- Ge2Sn2STe3 in P4mm, no. 99: PET-OMat-S (machine-learned potential) formation energy -0.19 eV per atom
- MgSc2Co in P4/mmm, no. 123: DFT (r2SCAN) longitudinal speed of sound in a polycrystal 5.844 km/s, transverse speed of sound in a polycrystal 3.498 km/s, elastic Debye temperature 425.8 K